Simulation summary

r²SCAN gives Mg4AgGa3 [Pmma] a reflectivity (450 nm) of 71 %, a reflectivity (550 nm) of 77 %, a reflectivity (633 nm) of 84 % and a reflectivity (650 nm) of 85 %.
r²SCAN predicts that Pd8ZnIn2 [C2/m, no. 12] has a reflectivity (450 nm) of 54 %, a reflectivity (550 nm) of 58 %, a reflectivity (633 nm) of 61 % and a reflectivity (650 nm) of 62 %.
r²SCAN gives Ca2AgAu [Amm2, no. 38] a reflectivity (450 nm) of 59 %, a reflectivity (550 nm) of 56 %, a reflectivity (633 nm) of 59 % and a reflectivity (650 nm) of 59 %.
r²SCAN predicts that La4Ni2Zn3 [C2/m, no. 12] has a reflectivity (450 nm) of 58 %, a reflectivity (550 nm) of 58 %, a reflectivity (633 nm) of 59 % and a reflectivity (650 nm) of 59 %.
r²SCAN gives Sm2Mo2C3 [C2/m] a reflectivity (450 nm) of 40 %, a reflectivity (550 nm) of 42 %, a reflectivity (633 nm) of 41 % and a reflectivity (650 nm) of 42 %.
r²SCAN gives CaAu2In3 [Pmc2_1, no. 26] a reflectivity (450 nm) of 67 %, a reflectivity (550 nm) of 69 %, a reflectivity (633 nm) of 73 % and a reflectivity (650 nm) of 73 %.
r²SCAN predicts that TiIr4Zn2Ge [P4/mmm] has a reflectivity (450 nm) of 54 %, a reflectivity (550 nm) of 50 %, a reflectivity (633 nm) of 46 % and a reflectivity (650 nm) of 46 %.
r²SCAN predicts that Ti2AuN MAX phase has a reflectivity (450 nm) of 51 %, a reflectivity (550 nm) of 55 %, a reflectivity (633 nm) of 50 % and a reflectivity (650 nm) of 50 %.
r²SCAN predicts that Sr2AuIn5 [Cmcm] has a reflectivity (450 nm) of 61 %, a reflectivity (550 nm) of 59 %, a reflectivity (633 nm) of 62 % and a reflectivity (650 nm) of 62 %.
r²SCAN gives SrAu10Sn [Pmmm, no. 47] a reflectivity (450 nm) of 51 %, a reflectivity (550 nm) of 55 %, a reflectivity (633 nm) of 64 % and a reflectivity (650 nm) of 66 %.
r²SCAN gives NaCu6Se4 [R-3m, no. 166] a reflectivity (450 nm) of 21 %, a reflectivity (550 nm) of 32 %, a reflectivity (633 nm) of 29 % and a reflectivity (650 nm) of 26 %.
r²SCAN predicts that Ca3Mg2Ag4 [C2/m, no. 12] has a reflectivity (450 nm) of 76 %, a reflectivity (550 nm) of 77 %, a reflectivity (633 nm) of 76 % and a reflectivity (650 nm) of 77 %.
r²SCAN predicts that YSc5As6 [C2/m, no. 12] has a reflectivity (450 nm) of 40 %, a reflectivity (550 nm) of 41 %, a reflectivity (633 nm) of 42 % and a reflectivity (650 nm) of 42 %.
r²SCAN predicts that Sc5HfPt6 [Immm, no. 71] has a reflectivity (450 nm) of 13 %, a reflectivity (550 nm) of 51 %, a reflectivity (633 nm) of 61 % and a reflectivity (650 nm) of 62 %.
r2SCAN+rVV10 predicts that SrSbAs [Cmm2, no. 35] has a reflectivity (450 nm) of 41 %, a reflectivity (550 nm) of 53 %, a reflectivity (633 nm) of 55 % and a reflectivity (650 nm) of 55 %.
r²SCAN predicts that Sc3Ru2Ga4 [C2/m, no. 12] has a reflectivity (450 nm) of 50 %, a reflectivity (550 nm) of 52 %, a reflectivity (633 nm) of 54 % and a reflectivity (650 nm) of 54 %.
r²SCAN predicts that TiAuGa2 [Cmcm, no. 63] has a reflectivity (450 nm) of 52 %, a reflectivity (550 nm) of 55 %, a reflectivity (633 nm) of 58 % and a reflectivity (650 nm) of 58 %.
r²SCAN gives La2Rh6B [Fm-3m, no. 225] a reflectivity (450 nm) of 36 %, a reflectivity (550 nm) of 51 %, a reflectivity (633 nm) of 49 % and a reflectivity (650 nm) of 51 %.
r2SCAN+rVV10 predicts that BaPdSnSb [Cmcm, no. 63] has a reflectivity (450 nm) of 45 %, a reflectivity (550 nm) of 52 %, a reflectivity (633 nm) of 55 % and a reflectivity (650 nm) of 54 %.
r2SCAN+rVV10 predicts that RbHgTe [Imm2, no. 44] has a reflectivity (450 nm) of 29 %, a reflectivity (550 nm) of 29 %, a reflectivity (633 nm) of 30 % and a reflectivity (650 nm) of 31 %.
r²SCAN gives BaPdIn5 [P4/mmm, no. 123] a reflectivity (450 nm) of 66 %, a reflectivity (550 nm) of 70 %, a reflectivity (633 nm) of 74 % and a reflectivity (650 nm) of 74 %.
r2SCAN+rVV10 gives Ba2IrZnN [P4/mmm, no. 123] a reflectivity (450 nm) of 47 %, a reflectivity (550 nm) of 49 %, a reflectivity (633 nm) of 46 % and a reflectivity (650 nm) of 45 %.
r²SCAN predicts that Sc2Ru5B2Sb [P4/mbm, no. 127] has a reflectivity (450 nm) of 48 %, a reflectivity (550 nm) of 43 %, a reflectivity (633 nm) of 42 % and a reflectivity (650 nm) of 42 %.
r²SCAN gives HfNi2Zn [P63/mmc] a reflectivity (450 nm) of 43 %, a reflectivity (550 nm) of 50 %, a reflectivity (633 nm) of 58 % and a reflectivity (650 nm) of 58 %.